Calculated properties

formula; system; functional; remark; Arrhenius activation energy of the surface reaction starting from the adsorbed state at 250 °C [eV]; lg(A/s⁻¹) for the forward reaction of the adsorbed reactant, T = 250 °C; log10(k/s⁻¹) from the adsorbed state at 250 °C; log10(k_rev/s⁻¹) at 250 °C; Arrhenius activation energy of the gaseous product's desorption step, 250 °C [eV]; log10 of the prefactor of desorption of the gaseous product in s⁻¹ at 250 °C
a-HfO2 (6.7 OH/nm²); "reaction O-H* + ZnEt2 → O-ZnEt* + C2H6 (ZnEt2 = diethylzinc) at a full inhibitor layer of (dimethylamino)trimethylsilane (bound by SiMe3(NMe2) + H* → SiC3H9* + C2H7N; 2.5 per nm²), less one molecule per cell,, 1.19 nm² cell, gas at 10 Pa"; transition-state theory on r2SCAN+rVV10; "not checked against measurements; one patch of a glass that a learned potential made; with estimated vibrations"; 0.26; 13.2; 10.7; -0.5; 0.30; 14.6